Simulation summary

Hf_Zr in a sheet of I2Se2Zr (25% Hf) was studied in HSE06, where its calculated largest gap near E_F equals 2.202 eV and its calculated E_LUMO − E_HOMO equals 2.202 eV.
In_Ga^0 (site 1 of 2) in As5Ga2In4P (Pm, No. 6) (24-atom cell) was studied in HSE06, where its calculated largest gap near E_F equals 0.777 eV and its calculated E_LUMO − E_HOMO equals 0.777 eV.